Computed values

a-SiO2 terminated by OH at an areal density of 4.1 nm⁻², band of the Si-O stretch of OH bonded to Si (the lower in wavenumber of 2 such; 2 modes per cell) at the reacting site after the step O-H* + SiMe3(OEt) → O-SiMe2(OEt)* + CH4, 1.5 nm² cell
functional: PBEsol
remark: not checked against measurements; one small patch, and a learned potential made the glass; the product may have lower forms; rough, from few k-points
in-plane IR intensity per cell (x + y): 640 km/mol

2×1-reconstructed (100) face of silicon with each row consisting of identically oriented OH–Si–Si–H dimers, band of the O-H stretch of OH bonded to Si (one mode per cell) at the reacting site before the step O-H* + O-MoO2Cl* → (O)2MoO2* + HCl (earlier: MoO2Cl2 binds at O-H and loses Cl as HCl), 1.2 nm² cell
functional: rev-vdW-DF2
remark: not checked against measurements
IR intensity per cell with the field normal to the surface: 13 km/mol

clean Ge(001)-2×1, band of the antisymmetric deformation of GeH3 bonded to Ge (2 modes per cell) at the reacting site after the step GeH4(g) → GeH3* + H* (at the two atoms of one dimer (bare Ge and bare Ge)), 2.6 nm² cell
functional: PBEsol
remark: not checked against measurements; the product may have lower forms
IR intensity per cell with the field normal to the surface: 2.0 km/mol

amorphous InGaZnO4 with 6.9 OH per nm², band of the bend of OH bonded to Ga (mixed with the rock of CH3 bonded to Si; one mode per cell) at the reacting site after the step O-H* + SiMe3(NMe2) → O-SiMe3* + HNMe2, 1.2 nm² cell
functional: PBEsol
remark: not checked against measurements; one small patch, and a learned potential made the glass; the product may have lower forms
IR intensity per cell with the field normal to the surface: 14 km/mol

bare (100) facet of TiN, band of the Mo-O stretch of O bonded to Mo and Ti (the higher in wavenumber of 2 such; one mode per cell) at the reacting site after the step MoO2Cl2 → MoO2Cl* + Cl*, 1.2 nm² cell
functional: r2SCAN+rVV10
remark: not checked against measurements; the product may have lower forms
IR intensity per cell with the field normal to the surface: 13 km/mol

bare (110)-oriented Mo, band of the symmetric Mo-O stretch of O bonded to C and two Mo (2 modes per cell) at the reacting site after the step Ru(dmbd)(CO)3 → Ru(dmbd)(CO)2* + CO* (dmbd = 2,3-dimethylbutadiene), 1.1 nm² cell
functional: r2SCAN+rVV10
remark: not checked against measurements; the product may have lower forms
IR intensity per cell with the field normal to the surface: 0.1 km/mol

(0001)-oriented α-Al2O3 with a hydroxylated surface (15.3 bridging OH sites/nm²), band of the symmetric Mo-F stretch of F bonded to Mo (one mode per cell) at the reacting site after the step O-MoF5* + H2O → O-MoF4(OH)* + HF (earlier: MoF6 binds at O-H and loses F as HF), 1.4 nm² cell
functional: r2SCAN+rVV10
remark: not checked against measurements; the product may have lower forms; less sure, as it couples to atoms that were held
IR intensity per cell with the field normal to the surface: 37 km/mol

a-HfO2 terminated by OH at an areal density of 6.7 nm⁻², band of the antisymmetric Hf-O stretch of OH bonded to two Hf (one mode per cell) at the reacting site before the step O-H* + O-HfCl3* → (O)2HfCl2* + HCl (earlier: HfCl4 binds at O-H and loses Cl as HCl), 1.2 nm² cell
functional: PBEsol
remark: not checked against measurements; one small patch, and a learned potential made the glass
IR intensity per cell with the field normal to the surface: 18 km/mol